DFT results

* monoclinic HfO2(-111) with a hydroxylated surface of 2.3 μ1-OH and 2.3 bridging OH per nm², onto which 0.8 HCl per nm² were added, recoil ejection of H2O from the surface, individual trajectory after a 1.709 eV surface-normal kick toward the vacuum on H2O as a whole, linked to the slab by 1 O–Hf bond, its O located 0.59 Å below the uppermost atom, 1.31 nm² cell at 0 K: r2SCAN molecular dynamics (remark: may be off, as the trajectory didn't conserve energy well) magnetisation integrated within the H2O group's atomic spheres at t = 13.3 fs 0.00 μ_B, magnetisation integrated within the H2O group's atomic spheres at t = 28.3 fs 0.00 μ_B, magnetisation integrated within the H2O group's atomic spheres at t = 47.8 fs 0.00 μ_B, magnetisation integrated within the H2O group's atomic spheres at t = 70.3 fs 0.00 μ_B, magnetisation integrated within the H2O group's atomic spheres at t = 97.3 fs 0.00 μ_B